Calculated properties

scalar-relativistic r²SCAN gives the isolated neutral Cl–I diatomic system (lowest electronic state located, positive if the negative end points away from I) an electric dipole moment at an internuclear distance of 0.6 Å of -1.72 D, an electric dipole moment at an internuclear distance of 0.7 Å of 0.34 D, an electric dipole moment at an internuclear distance of 0.8 Å of 1.30 D, an electric dipole moment at an internuclear distance of 0.9 Å of 0.10 D, an electric dipole moment at an internuclear distance of 1 Å of -1.62 D and an electric dipole moment at an internuclear distance of 1.1 Å of -2.05 D.
HSE06 hybrid DFT gives F on O's site next to interstitial H in alpha-Al2O3 (space group R-3c) (charge -1, spin 1/2, about C1 symmetry, nucleus: Al with 5 O at 1.85 to 2.13 Å, with the most spin) (remark: this charge is never the stable one) a ²⁷Al nuclear quadrupole coupling constant (NQCC) of -11.1 MHz, an asymmetry parameter η of 0.37, a Voronoi spin population of the atom of 0.285 electrons, a s-orbital spin population in the atom's PAW sphere of 0.100 electrons, a spin-up minus spin-down p occupation in the atom's PAW sphere of 0.072 electrons and a d contribution to the site's PAW-sphere spin magnetisation of 0.017 electrons.
RPBE-D3//r²SCAN+rVV10 predicts that atomic Cl adsorbed on amorphous SiO2 with 4.1 Si-CH3 per nm² (coverage 0.69 per nm², reacted: on 1 Si, CH3 came loose from the slab, and in the surface 1 Si-C bond opened) (remark: not checked against measurements; one small patch, and a learned potential made the glass; other products may be lower) has a ΔE_ads, reactive, from the gas phase (exothermic < 0) of -1.11 eV.
r²SCAN on HSE06 geometries predicts that interstitial H complexed with a Si antisite on the C site in 4H-CSi (4H polytype, charge 0, spin 1/2, on the hexagonal site of C, about Cs symmetry, nucleus: Si with 4 C at 1.87 to 1.89 Å, 6.48 Å from the atom with the most spin) (remark: this charge is never the stable one) has a Voronoi spin population of the atom of 0.013 electrons.